Calculated properties

| Compound | Symmetry | Method | Result |
|---|---|---|---|
| rubidium mercury iridium oxide (Rb2Hg2IrO6) | P-1, No. 2 | r²SCAN | 2p orbital population per O atom (occupied states) 5.0; occupied O 2p band centre relative to the VBM -2.78 eV |
| C14H14Cl2CoN4 | P21, No. 4 | r²SCAN+rVV10 | 1s orbital population per H atom (occupied states) 0.7; occupied H 1s band centre relative to the VBM -6.46 eV; 3p orbital population per Cl atom (occupied states) 5.6; occupied Cl 3p band centre relative to the VBM -2.23 eV |
| intermetallic Ca5Y | P2/m, No. 10 | r²SCAN | 4d orbital population per Y atom (occupied states) 2.3; occupied Y 4d band centre relative to EF -0.63 eV |
| vanadium arsenide (V5As3) | Pnma, No. 62 | r²SCAN | 3d orbital population per V atom (occupied states) 4.0; occupied V 3d band centre relative to EF -2.00 eV; 4s orbital population per As atom (occupied states) 1.6; occupied As 4s band centre relative to EF -12.27 eV; 4p orbital population per As atom (occupied states) 3.9; occupied As 4p band centre relative to EF -4.45 eV |
| intermetallic DyNiZn | P-62m, No. 189 | r²SCAN | 5d orbital population per Dy atom (occupied states) 2.5; occupied Dy 5d band centre relative to EF -2.28 eV; 3d orbital population per Ni atom (occupied states) 9.0; occupied Ni 3d band centre relative to EF -1.84 eV; 3d orbital population per Zn atom (occupied states) 9.9; occupied Zn 3d band centre relative to EF -7.25 eV |
| sodium protactinium molybdenum oxide (Na2PaMoO6) | C2/m, No. 12 | r²SCAN | 2p orbital population per O atom (occupied states) 4.8; occupied O 2p band centre relative to the VBM -4.14 eV |
| intermetallic La6Zn2Al | Immm, No. 71 | r²SCAN | 3p orbital population per Al atom (occupied states) 2.1; occupied Al 3p band centre relative to EF -1.33 eV |
| potassium lutetium tungstate (KLuW2O8) | C2/c, No. 15 | r²SCAN | 3p orbital population per K atom (occupied states) 6.0; occupied K 3p band centre relative to the VBM -10.88 eV; 5d orbital population per Lu atom (occupied states) 1.1; occupied Lu 5d band centre relative to the VBM -2.73 eV; 4f orbital population per Lu atom (occupied states) 14; occupied Lu 4f band centre relative to the VBM -1.45 eV |
| intermetallic Th2ScAl3 | P63/mmc, No. 194 | r²SCAN | 6d orbital population per Th atom (occupied states) 3.0; occupied Th 6d band centre relative to EF -1.83 eV; 5f orbital population per Th atom (occupied states) 0.4; occupied Th 5f band centre relative to EF -1.06 eV; 3d orbital population per Sc atom (occupied states) 1.8; occupied Sc 3d band centre relative to EF -1.33 eV |
| manganese iron aluminum carbide (Mn2FeAlC) | P4/mmm, No. 123 | r²SCAN | 2p orbital population per C atom (occupied states) 3.6; occupied C 2p band centre relative to EF -5.23 eV |
| plutonium rhodium silicide (PuRh2Si2) | I4/mmm, No. 139 | r²SCAN | 6d orbital population per Pu atom (occupied states) 2.5; occupied Pu 6d band centre relative to EF -3.49 eV; 5f orbital population per Pu atom (occupied states) 5.3; occupied Pu 5f band centre relative to EF -1.00 eV; 4d orbital population per Rh atom (occupied states) 8.3; occupied Rh 4d band centre relative to EF -3.29 eV |
| C2H7CuNO6P2 | P21/c, No. 14 | r²SCAN+rVV10 | 2p orbital population per C atom (occupied states) 3.2; occupied C 2p band centre relative to the VBM -5.35 eV; 3p orbital population per P atom (occupied states) 1.3; occupied P 3p band centre relative to the VBM -6.03 eV; 2p orbital population per O atom (occupied states) 5.0; occupied O 2p band centre relative to the VBM -3.84 eV |
| C6H6CeNO8S | P-1, No. 2 | r²SCAN+rVV10 | 3p orbital population per S atom (occupied states) 1.2; occupied S 3p band centre relative to the VBM -9.13 eV |
| hafnium nickel antimonide (HfNi5Sb) | P4/mmm, No. 123 | r²SCAN | 5p orbital population per Sb atom (occupied states) 3.7; occupied Sb 5p band centre relative to EF -4.40 eV |
| NaGaP | C2/m | r²SCAN | 4s orbital population per Ga atom (occupied states) 1.1; occupied Ga 4s band centre relative to the VBM -7.01 eV; 4p orbital population per Ga atom (occupied states) 1.9; 3p orbital population per P atom (occupied states) 4.1; occupied P 3p band centre relative to the VBM -2.89 eV |
| Zr3NiIr2InGa2 | Amm2, No. 38 | r²SCAN | 5s orbital population per In atom (occupied states) 1.1; occupied In 5s band centre relative to EF -6.27 eV; 5p orbital population per In atom (occupied states) 2.4; occupied In 5p band centre relative to EF -3.02 eV; 4s orbital population per Ga atom (occupied states) 1.2; occupied Ga 4s band centre relative to EF -6.90 eV |